Simulation summary

According to RPBE//rev-vdW-DF2, the reaction Mo(C6H6)2* → Mo(C6H6)* + C6H6* on Mo(111) (remark: the path may rise further; only an estimate, as no saddle converged) has an energy of the transition state relative to the gas-phase reactant of 1.83 eV. At the RPBE//rev-vdW-DF2 level, the reaction HCOOH* → HCO* + OH* on Rh(111) precovered with 1.3 hfac per nm² (1.57 nm² cell, hfac: hexafluoroacetylacetonate) (remark: the barrier may be too high, as the path starts above the reactants' lowest state; any barrier to entering the layer is left out) shows an energy of the transition state relative to the gas-phase reactant of 0.78 eV.